Simulation summary

Mg₂Cd₃S₅ (space group #160) (+1.5% equibiaxial strain in (0001), other strain components zero) was studied in MS1, where its strain energy per atom equals 3.993 meV per atom and its avg. in-plane stress (+ = tension) equals 1.918 GPa. Ag₂CdPbS₂Se₂ (space group #42) ([100]–[010] shear strain: +1.2%) was studied in HSE, where its strain energy per atom equals 0.091 meV per atom and its σ_shear equals 0.090 GPa. Within GGA-PBEsol, beta-PbO2 (space group P42/mnm) (-2.4% biaxial strain in the (100) plane) is found to have a strain energy per atom of 5.972 meV per atom and an avg. in-plane stress (+ = tension) of -2.985 GPa. Within PET-MAD-S 1.6 (machine-learned potential), BiTeF (space group P63mc) (-2% biaxial strain in the (0001) plane) is found to have a strain energy per atom of 6.564 meV per atom and an avg. in-plane stress (+ = tension) of -1.932 GPa. Ge₂Sn₄Se₅Te (space group #156) (-1% biaxial strain parallel to (112̄0)) was studied in N12, where its strain energy per atom equals 1.370 meV per atom and its avg. in-plane stress (+ = tension) equals -0.689 GPa. Within GGA-PBEsol, Sc₂CuAgSn₂S₆ (space group #8) (+2% strain along the [100] axis, no transverse cell relaxation) is found to have a strain energy per atom of 1.386 meV per atom and a stress along the uniaxial loading direction (positive for tension) of 1.070 GPa. Sr₆ZrO₈ (space group #225) (+4.5% strain along the [111] axis, no transverse cell relaxation) was studied in GGA-PBEsol, where its strain energy per atom equals 17.35 meV per atom and its stress along the uniaxial loading direction (positive for tension) equals 7.096 GPa. CuAlS₂ (space group #194) (+2.4% strain along the [112̄0] axis, no transverse cell relaxation) was studied in r2SCAN+D3(BJ)-ATM, where its strain energy per atom equals 3.991 meV per atom and its stress along the uniaxial loading direction (positive for tension) equals 2.832 GPa. Within HSEsol, In₃Al₂P₂Sb₃ (space group #160) (+3% strain along the [11̄00] axis, no transverse cell relaxation) is found to have a strain energy per atom of 7.689 meV per atom and a stress along the uniaxial loading direction (positive for tension) of 2.796 GPa. Within r2SCAN+D4, SO2 (space group P212121) (+1.5% shear strain between [001] and [010]) is found to have a strain energy per atom of 0.106 meV per atom and a σ_shear of 0.132 GPa. CaF2 (space group Fm-3m) (+2% uniaxial strain along [110], other dimensions held) was studied in SevenNet-l3i5 (machine-learned potential), where its strain energy per atom equals 2.082 meV per atom and its stress along the uniaxial loading direction (positive for tension) equals 2.335 GPa. Within GGA-PBEsol, half-Heusler YNiSb (-3.6% biaxial strain parallel to (001)) is found to have a strain energy per atom of 43.38 meV per atom and an avg. in-plane stress (+ = tension) of -9.951 GPa. Within r2SCAN+D3(BJ), low quartz (SiO₂) ([11̄00]–[0001] shear strain: +2.25%) is found to have a strain energy per atom of 1.218 meV per atom and a σ_shear of 1.399 GPa. Within r²SCAN, Y₃CuSnS₇ (space group #173) (+2% biaxial strain parallel to (0001)) is found to have a strain energy per atom of 4.988 meV per atom and an avg. in-plane stress (+ = tension) of 1.823 GPa. Cd₃ZnS₃Te (space group #6) (+1% biaxial strain parallel to (010)) was studied in MACE-MPA-0+D3(BJ) (machine-learned potential), where its strain energy per atom equals 1.146 meV per atom and its avg. in-plane stress (+ = tension) equals 0.711 GPa. rutile SnO2 (space group P42/mnm) (-1% uniaxial strain along [001]) was studied in GGA-PBEsol, where its strain energy per atom equals 1.219 meV per atom and its stress along the uniaxial loading direction (positive for tension) equals -3.088 GPa.